First-principles data

Crystal	Space group	Theory	Result
monoclinic InSbSe	Cm	r2SCAN+SOC	valence spin splitting 32 meV; conduction spin splitting 99 meV
triclinic C10H8O4	P-1	r2SCAN+rVV10	mean electron effective mass 10.00 m_e
TlBaO2Br	Cmcm	r2SCAN	electrons per atom (filled shells, Tl 6s) 1.1; band centre from the valence band top (filled shells, Tl 6s) -5.05 eV; electrons per atom (filled shells, Tl 6p) 0.8; band centre from the valence band top (filled shells, Tl 6p) -2.68 eV; electrons per atom (filled shells, Ba 5p) 5.9; band centre from the valence band top (filled shells, Ba 5p) -10.73 eV
orthorhombic Ta3Mo2Cr	Cmmm	r2SCAN	mean Bader basin volume (Ta) 15.9 Å³; mean Bader basin volume (Mo) 17.8 Å³; mean Bader basin volume (Cr) 13.8 Å³